Computed values

Formula & Symmetry & System & Theory & Remark & Result \\
\hline
tetragonal Ti$_4$Ni$_4$In$_2$BiSb & I-4 & (001) plane strained biaxially by -1.5% & HSEsol & - & mean atomic volume 16.5 A^3/atom \\
cubic MgHf$_3$N$_4$ & Pm-3m & - & vdW-DF3-opt1 & - & E$_f$ -1.93 eV/atom \\
monoclinic Ba$_2$CdB$_2$O$_6$ & C2/m & +2% axial strain in the [010] direction & G0W0+BSE & - & n(589 nm) with excitonic effects 1.875 \\
rhombohedral Ga$_3$Al$_2$P$_2$As$_3$ & R3m & - & MS0 & doubtful: it includes the strain energy of another functional's geometry & E$_f$ -0.53 eV/atom \\
triclinic Mo$_4$Se$_5$STe$_2$ & P1 & - & r²SCAN+D3(BJ)+SOC & - & effective mass of electrons 0.65 m₀ \\
LaAg2Au2 & Immm & - & r²SCAN+SOC & doubtful: the cell and its end members may not have kept one structure & E$_{mix}$ (ref. LaAu$_4$ and LaAg$_4$, both I4/mmm) -49.88 meV/atom \\
hexagonal Zn$_7$Al & P-6m2 & - & PBEsol & - & density of states N(E) averaged over approximately E$_F$ ± 0.2 eV 0.260 states/eV per atom \\
TiCu3Al4 & P4/mmm & - & r²SCAN & - & mean atomic volume 13.8 A^3/atom \\